According to non-spin-polarized r²SCAN+rVV10//rev-vdW-DF2, the reaction CHCCHCC* → CCCHCC* + H* on ScSi(010) (remark: the same calculation in rev-vdW-DF2 missed its lab check; these minima needn't be the lowest) has a forward activation energy from the local minimum immediately preceding the transition state of 0.994 eV and an intrinsic reverse barrier from the local minimum adjoining the transition state on the product side of 0.198 eV. According to non-spin-polarized r²SCAN+rVV10//rev-vdW-DF2, bond scission in SiCl₂N(CH₃)₂* to give N(CH₃)₂* and SiCl₂* on the CoSi₂(110) facet (remark: the same calculation in rev-vdW-DF2 missed its lab check; these minima needn't be the lowest) has a forward activation energy from the local minimum immediately preceding the transition state of 0.357 eV and an intrinsic reverse barrier from the local minimum adjoining the transition state on the product side of 0.830 eV. According to non-spin-polarized r²SCAN+rVV10//rev-vdW-DF2, the reaction NH₃* + O* → NH₂* + OH* on the Rh(100) surface (remark: the same calculation in rev-vdW-DF2 missed its lab check; these minima needn't be the lowest) has a forward activation energy from the local minimum immediately preceding the transition state of 0.506 eV and an intrinsic reverse barrier from the local minimum adjoining the transition state on the product side of 0.005 eV.